{"compound": "monoclinic GeSi4", "space_group": "C2/m", "method": "GGA-PBEsol", "Hill shear modulus [GPa]": 59.89, "aggregate Young's modulus Y (VRH) [GPa]": 146.7, "Poisson's ratio (Hill)": 0.225, "Vickers hardness H_V from an empirical formula [GPa]": 9.043, "longitudinal wave speed c_L in a polycrystal [km s⁻¹]": 7.505, "experiment": "Si0.8Ge0.2 (alloy, Fd-3m): Young's modulus 141 GPa (polycrystal, n-type, spark plasma sintered, nanoindentation), Poisson's ratio 0.235 (polycrystal, n-type, ball milled and hot pressed), nanoindentation hardness 13.7 GPa (polycrystal, n-type, spark plasma sintered)"}
{"compound": "rhombohedral KNa2YCl6", "space_group": "R3", "method": "PET-OMAD-S (machine-learned potential)", "Hill shear modulus [GPa]": 7.02, "aggregate Young's modulus Y (VRH) [GPa]": 18.69, "elastic stiffness constant C11 [GPa]": 28.58, "elastic stiffness constant C12 [GPa]": 15.84, "elastic stiffness constant C13 [GPa]": 13.36, "elastic stiffness constant C33 [GPa]": 25.33}
{"compound": "Ba2HgO2Cl2", "space_group": "C2/m", "method": "MACE-MPA-0+D3(BJ) (machine-learned potential)", "Hill shear modulus [GPa]": 14.29, "aggregate Young's modulus Y (VRH) [GPa]": 38.21, "Poisson's ratio (Hill)": 0.337, "longitudinal wave speed c_L in a polycrystal [km s⁻¹]": 3.253, "polycrystalline transverse sound velocity [km s⁻¹]": 1.612, "θ_D from the mean sound velocity [K]": 184.4}
{"compound": "Ni3Co4Ge2", "space_group": "P-3m1", "method": "PET-OMat-S (machine-learned potential)", "Hill shear modulus [GPa]": 43.89, "aggregate Young's modulus Y (VRH) [GPa]": 121.9, "elastic stiffness constant C11 [GPa]": 312.6, "elastic stiffness constant C12 [GPa]": 144.0, "elastic stiffness constant C13 [GPa]": 95.31, "elastic stiffness constant C33 [GPa]": 354.7}
{"compound": "Ta3W4Ti", "space_group": "Pmm2", "method": "EAM (force field)", "Hill shear modulus [GPa]": 86.43, "aggregate Young's modulus Y (VRH) [GPa]": 227.3, "Poisson's ratio (Hill)": 0.315, "longitudinal wave speed c_L in a polycrystal [km s⁻¹]": 4.494, "polycrystalline transverse sound velocity [km s⁻¹]": 2.336, "θ_D from the mean sound velocity [K]": 300.5}
{"compound": "orthorhombic Mg3CdO4", "space_group": "Imm2", "method": "MACE-MPA-0 (machine-learned potential)", "Hill shear modulus [GPa]": 40.00, "aggregate Young's modulus Y (VRH) [GPa]": 106.8, "Poisson's ratio (Hill)": 0.334, "longitudinal wave speed c_L in a polycrystal [km s⁻¹]": 6.231, "polycrystalline transverse sound velocity [km s⁻¹]": 3.108, "θ_D from the mean sound velocity [K]": 447.4}
{"compound": "monoclinic MgHg2BeZn2S6", "space_group": "Cm", "method": "SevenNet-0 (machine-learned potential)", "Hill shear modulus [GPa]": 22.28, "aggregate Young's modulus Y (VRH) [GPa]": 59.33, "maximum zone-centre phonon frequency ω_max of the modelled cell [1/cm]": 516.4, "excess enthalpy over a mechanical mixture of Cm MgHg2Zn3S6 and Cm MgHg2Be3S6 [meV atom⁻¹]": 12.43, "Poisson's ratio (Hill)": 0.331, "longitudinal wave speed c_L in a polycrystal [km s⁻¹]": 4.275}
{"compound": "cubic Ba2ZrPdO6", "space_group": "Fm-3m", "method": "HSE", "Hill shear modulus [GPa]": 102.7, "aggregate Young's modulus Y (VRH) [GPa]": 256.3, "elastic stiffness constant C11 [GPa]": 329.6, "elastic stiffness constant C12 [GPa]": 89.96, "elastic stiffness constant C44 [GPa]": 92.59, "Poisson's ratio (Hill)": 0.248}
{"compound": "rhombohedral MgZn2Al2O6", "space_group": "R3m", "method": "SevenNet-l3i5 (machine-learned potential)", "Hill shear modulus [GPa]": 52.91, "aggregate Young's modulus Y (VRH) [GPa]": 143.0, "elastic stiffness constant C11 [GPa]": 231.0, "elastic stiffness constant C12 [GPa]": 146.8, "elastic stiffness constant C13 [GPa]": 97.38, "elastic stiffness constant C33 [GPa]": 300.9}
{"compound": "LaZnGa3", "space_group": "I-4m2", "method": "MACE-MPA-0 (machine-learned potential)", "Hill shear modulus [GPa]": 34.57, "aggregate Young's modulus Y (VRH) [GPa]": 88.74, "elastic stiffness constant C11 [GPa]": 115.4, "elastic stiffness constant C12 [GPa]": 31.02, "elastic stiffness constant C13 [GPa]": 54.17, "elastic stiffness constant C33 [GPa]": 107.7}
{"compound": "orthorhombic In3PSb2", "space_group": "Pmm2", "method": "GGA-PBEsol", "Hill shear modulus [GPa]": 23.18, "aggregate Young's modulus Y (VRH) [GPa]": 60.03, "Poisson's ratio (Hill)": 0.295, "Vickers hardness H_V from an empirical formula [GPa]": 3.500, "longitudinal wave speed c_L in a polycrystal [km s⁻¹]": 3.815, "polycrystalline transverse sound velocity [km s⁻¹]": 2.058}
{"compound": "LaMg2Ag4", "space_group": "I4/mmm", "method": "GGA-PBEsol", "Hill shear modulus [GPa]": 27.78, "aggregate Young's modulus Y (VRH) [GPa]": 74.09, "elastic stiffness constant C11 [GPa]": 122.1, "elastic stiffness constant C12 [GPa]": 67.50, "elastic stiffness constant C13 [GPa]": 40.95, "elastic stiffness constant C33 [GPa]": 126.0}
{"compound": "orthorhombic Sn2GeSiO8", "space_group": "Imm2", "method": "PET-MAD-S 1.6 (machine-learned potential)", "Hill shear modulus [GPa]": 109.3, "aggregate Young's modulus Y (VRH) [GPa]": 281.3, "Poisson's ratio (Hill)": 0.287, "longitudinal wave speed c_L in a polycrystal [km s⁻¹]": 7.660, "polycrystalline transverse sound velocity [km s⁻¹]": 4.184, "θ_D from the mean sound velocity [K]": 637.8}
{"compound": "Mg2GaAsN4", "space_group": "Pmn21", "method": "PET-MAD-S 1.6 (machine-learned potential)", "Hill shear modulus [GPa]": 84.49, "aggregate Young's modulus Y (VRH) [GPa]": 213.3, "maximum zone-centre phonon frequency ω_max of the modelled cell [1/cm]": 793.7, "Poisson's ratio (Hill)": 0.262, "longitudinal wave speed c_L in a polycrystal [km s⁻¹]": 7.731, "polycrystalline transverse sound velocity [km s⁻¹]": 4.389}
{"compound": "cubic InNiSb", "space_group": "F-43m", "method": "PET-OMAD-S (machine-learned potential)", "Hill shear modulus [GPa]": 28.54, "aggregate Young's modulus Y (VRH) [GPa]": 77.38, "elastic stiffness constant C11 [GPa]": 146.4, "elastic stiffness constant C12 [GPa]": 60.83, "elastic stiffness constant C44 [GPa]": 21.65, "Poisson's ratio (Hill)": 0.356}
{"compound": "tetragonal SrZn2InGa", "space_group": "I4mm", "method": "PET-MAD-S 1.6 (machine-learned potential)", "Hill shear modulus [GPa]": 22.41, "aggregate Young's modulus Y (VRH) [GPa]": 58.87, "elastic stiffness constant C11 [GPa]": 92.14, "elastic stiffness constant C12 [GPa]": 18.50, "elastic stiffness constant C13 [GPa]": 42.46, "elastic stiffness constant C33 [GPa]": 85.68}
{"compound": "tetragonal InAl2Sb3", "space_group": "I-4m2", "method": "GGA-PBEsol", "Hill shear modulus [GPa]": 25.84, "aggregate Young's modulus Y (VRH) [GPa]": 66.12, "elastic stiffness constant C11 [GPa]": 89.77, "elastic stiffness constant C12 [GPa]": 22.71, "elastic stiffness constant C13 [GPa]": 38.18}
{"compound": "MgS2", "space_group": "Pa-3", "method": "GGA-PBEsol", "Hill shear modulus [GPa]": 38.21, "aggregate Young's modulus Y (VRH) [GPa]": 95.99, "elastic stiffness constant C11 [GPa]": 122.1, "elastic stiffness constant C12 [GPa]": 37.32, "elastic stiffness constant C44 [GPa]": 35.67}
{"compound": "RbSr2O6At", "space_group": "R-3", "method": "PET-MAD-S 1.6 (machine-learned potential)", "Hill shear modulus [GPa]": 18.52, "aggregate Young's modulus Y (VRH) [GPa]": 49.08, "elastic stiffness constant C11 [GPa]": 96.33, "elastic stiffness constant C12 [GPa]": 46.43, "elastic stiffness constant C13 [GPa]": 18.91, "elastic stiffness constant C33 [GPa]": 72.63}
{"compound": "rhombohedral InGa4N3As2", "space_group": "R3m", "method": "PET-OMAD-S (machine-learned potential)", "Hill shear modulus [GPa]": 36.82, "aggregate Young's modulus Y (VRH) [GPa]": 98.44, "elastic stiffness constant C11 [GPa]": 143.7, "elastic stiffness constant C12 [GPa]": 82.04, "elastic stiffness constant C13 [GPa]": 62.27, "elastic stiffness constant C33 [GPa]": 210.1}
{"compound": "trigonal Lu2S2Te", "space_group": "P-3m1", "method": "PET-OMat-S (machine-learned potential)", "Hill shear modulus [GPa]": 21.89, "aggregate Young's modulus Y (VRH) [GPa]": 59.19, "elastic stiffness constant C11 [GPa]": 93.22, "elastic stiffness constant C12 [GPa]": 58.70, "elastic stiffness constant C13 [GPa]": 51.91, "elastic stiffness constant C33 [GPa]": 89.52}
{"compound": "RuIrNiAl3", "space_group": "P4mm", "method": "SevenNet-l3i5 (machine-learned potential)", "Hill shear modulus [GPa]": 59.64, "aggregate Young's modulus Y (VRH) [GPa]": 162.6, "elastic stiffness constant C11 [GPa]": 285.0, "elastic stiffness constant C12 [GPa]": 166.1, "elastic stiffness constant C13 [GPa]": 156.1, "elastic stiffness constant C33 [GPa]": 263.9}
{"compound": "trigonal Nb3TiC2Ge2", "space_group": "P3m1", "method": "PET-OMat-S (machine-learned potential)", "Hill shear modulus [GPa]": 106.5, "aggregate Young's modulus Y (VRH) [GPa]": 268.0, "elastic stiffness constant C11 [GPa]": 293.4, "elastic stiffness constant C12 [GPa]": 106.4, "elastic stiffness constant C13 [GPa]": 140.7, "elastic stiffness constant C33 [GPa]": 305.5}
{"compound": "monoclinic Mg4S2SeTe", "space_group": "Cm", "method": "MACE-MPA-0 (machine-learned potential)", "Hill shear modulus [GPa]": 15.60, "aggregate Young's modulus Y (VRH) [GPa]": 41.94, "Poisson's ratio (Hill)": 0.344, "longitudinal wave speed c_L in a polycrystal [km s⁻¹]": 4.816, "polycrystalline transverse sound velocity [km s⁻¹]": 2.345, "θ_D from the mean sound velocity [K]": 261.7}